r2SCAN on HSE06 geometries gives N_O–Sc_Hf in baddeleyite-type hafnium dioxide (charge -1, spin 1/2, on the O site with 4 Hf at a mean 2.20 Å, about C1 symmetry, nucleus: Sc with 6 O at 2.02 to 2.24 Å and 1 N at 2.53 Å, part of the defect, 2.53 Å from the atom with the most spin) (remark: transition-metal guests' couplings missed their lab check; this charge is never the stable one) a Fermi contact hyperfine coupling of ⁴⁵Sc of 2.86 MHz and an axial ⁴⁵Sc HFC parameter b (A_∥ = A_iso + 2b) of 6.61 MHz.